## Nb6Mo5Pd (Immm, orthorhombic)
r2SCAN results
ε″ (interband, 0.5 eV): 135
ε″ (interband, 0.75 eV): 85
ε″ (interband, 1 eV): 60
ε″ (interband, 1.25 eV): 54
ε″ (interband, 1.5 eV): 47
ε″ (interband, 2 eV): 32

## Sc3Cu2In3 (P-62m, hexagonal)
r2SCAN results
ε″ (interband, 3 eV): 11
ε″ (interband, 5 eV): 7.8

## BaAu6In4 (P-6, hexagonal)
r2SCAN results
ε″ (interband, 3 eV): 8.3
ε″ (interband, 5 eV): 3.8

## MgPtSn2 (P2_1/m, monoclinic)
r2SCAN results
ε″ (interband, 0.5 eV): 35
ε″ (interband, 0.75 eV): 44
ε″ (interband, 1 eV): 47
ε″ (interband, 1.25 eV): 43
ε″ (interband, 1.5 eV): 33
ε″ (interband, 2 eV): 25

## Ta2FeB2 (Immm, orthorhombic)
r2SCAN results
ε″ (interband, 0.5 eV): 45
ε″ (interband, 0.75 eV): 38
ε″ (interband, 1 eV): 35
ε″ (interband, 1.25 eV): 32
ε″ (interband, 1.5 eV): 26
ε″ (interband, 2 eV): 18

## Ti2Au8Zn (C2/m, monoclinic)
r2SCAN results
ε″ (interband, 3 eV): 19
ε″ (interband, 5 eV): 7.9

## Ca2La2PdPt2 (C2/m, monoclinic)
r2SCAN results
ε″ (interband, 0.5 eV): 56
ε″ (interband, 0.75 eV): 42
ε″ (interband, 1 eV): 32
ε″ (interband, 1.25 eV): 19
ε″ (interband, 1.5 eV): 15
ε″ (interband, 2 eV): 10

## PdPtZn2 (P4/mmm, tetragonal)
r2SCAN results
ε″ (interband, 0.5 eV): 24
ε″ (interband, 0.75 eV): 20
ε″ (interband, 1 eV): 13
ε″ (interband, 1.25 eV): 13
ε″ (interband, 1.5 eV): 12
ε″ (interband, 2 eV): 12